DFT results

In$_2$Te$_2$S [Cc], temperature: 600, bands: hse06, carriers: electrons, doping: 19 / r²SCAN's bands fitted to HSE06's (with spin-orbit coupling) / HSE06+SOC band gap of the bands used 1.79 eV
CsSnSe$_3$ [P$\bar{1}$] / r²SCAN's bands fitted to HSE06's (with spin-orbit coupling) / HSE06+SOC band gap of the bands used 1.89 eV
CsInI2 [P21/c] / r²SCAN's bands fitted to HSE06's (with spin-orbit coupling) / HSE06+SOC band gap of the bands used 2.33 eV
SrSn$_2$O$_3$ [P2$_1$/c], temperature: 600, bands: hse06, carriers: holes, doping: 19 / r²SCAN's bands fitted to HSE06's (with spin-orbit coupling) / HSE06+SOC band gap of the bands used 2.46 eV
calcium magnesium orthosilicate olivine / r²SCAN's bands fitted to HSE06's (with spin-orbit coupling) / HSE06+SOC band gap of the bands used 6.55 eV
MgSbO$_3$ [R3] / r²SCAN's bands fitted to HSE06's (with spin-orbit coupling) / HSE06+SOC band gap of the bands used 3.02 eV
BiScS3 [R3c] / r²SCAN's bands fitted to HSE06's (with spin-orbit coupling) / HSE06+SOC band gap of the bands used 1.62 eV
BaHfN$_2$ [P4/nmm] / r²SCAN's bands fitted to HSE06's (with spin-orbit coupling) / HSE06+SOC band gap of the bands used 2.21 eV
CaBi2Se4 [R-3m] / r²SCAN's bands fitted to HSE06's (with spin-orbit coupling) / HSE06+SOC band gap of the bands used 0.43 eV
Ge$_2$SeS$_2$ [Cc] / r²SCAN's bands fitted to HSE06's (with spin-orbit coupling) / HSE06+SOC band gap of the bands used 2.18 eV
AlSiCN [Pmn21], temperature: 900, bands: hse06, carriers: holes, doping: 19 / r²SCAN's bands fitted to HSE06's (with spin-orbit coupling) / HSE06+SOC band gap of the bands used 4.03 eV
Pb2Sb2Te4S [P-3m1], temperature: 600, bands: hse06, carriers: electrons, doping: 19 / r²SCAN's bands fitted to HSE06's (with spin-orbit coupling) / HSE06+SOC band gap of the bands used 0.15 eV
RhTaO$_4$ [I4$_1$md] / r²SCAN's bands fitted to HSE06's (with spin-orbit coupling) / HSE06+SOC band gap of the bands used 2.71 eV
Mg3SeS2 [P-3m1], temperature: 600, bands: hse06, carriers: holes, doping: 19 / r²SCAN's bands fitted to HSE06's (with spin-orbit coupling) / HSE06+SOC band gap of the bands used 2.80 eV
chalcopyrite magnesium silicon arsenide / r²SCAN's bands fitted to HSE06's (with spin-orbit coupling) / HSE06+SOC band gap of the bands used 1.73 eV
CdGaSbTe [Pmn21], temperature: 300, bands: hse06, carriers: electrons, doping: 19 / r²SCAN's bands fitted to HSE06's (with spin-orbit coupling) / HSE06+SOC band gap of the bands used 0.86 eV